Computed values

GGA-PBE predicts that W5Mo2(100) (space group Fmmm, no. 69) (6.4 Å thick) (remark: doubtful) has a density of states within about 0.2 eV of the Fermi level of 0.848 states/eV per atom.
GGA-PBEsol gives SnPtTe4(100) (space group C2/m, no. 12) (10.9 Å thick) a density of states within about 0.2 eV of the Fermi level of 0.347 states/eV per atom.
r²SCAN predicts that Pd2SiGe (space group Pmc2_1, no. 26) has a density of states within about 0.2 eV of the Fermi level of 0.239 states/eV per atom.
r²SCAN gives MAX-phase Ti2AlN a density of states within about 0.2 eV of the Fermi level of 0.451 states/eV per atom.
LDA predicts that PdTeSe(11-20) (space group P3m1, no. 156) (7.9 Å thick) has a density of states within about 0.2 eV of the Fermi level of 0.499 states/eV per atom.
LDA predicts that hcp Ru(10-10) (7.1 Å thick) has a density of states within about 0.2 eV of the Fermi level of 1.446 states/eV per atom.
r2SCAN+D3(BJ) gives the (11-20) surface of Sr2N (space group R-3m) (5.7 Å film) a density of states within about 0.2 eV of the Fermi level of 0.582 states/eV per atom.
GGA-PBE gives the (110) surface of CoNiAl2 (space group P4/mmm) (6.1 Å film) a density of states within about 0.2 eV of the Fermi level of 0.569 states/eV per atom, a spin polarisation near the Fermi level of 4.10 % and a largest spin moment on one atom of 0.320 μB.
GGA-PBEsol gives L12 MgAg3 (space group Pm-3m, no. 221) a density of states within about 0.2 eV of the Fermi level of 0.283 states/eV per atom and a mean Fermi velocity of 12.68 10⁵ m/s.
GGA-PBEsol gives HfSi(10-10) (space group P6_3/mmc, no. 194) (12.9 Å thick) a density of states within about 0.2 eV of the Fermi level of 0.273 states/eV per atom.
GGA-PBEsol predicts that rock-salt ScBi (space group Fm-3m) has a density of states within about 0.2 eV of the Fermi level of 0.198 states/eV per atom and a mean Fermi velocity of 6.443 10⁵ m/s.
GGA-PBE predicts that Cu(111) (space group Fm-3m, no. 225) (22.6 Å thick) has a density of states within about 0.2 eV of the Fermi level of 0.313 states/eV per atom.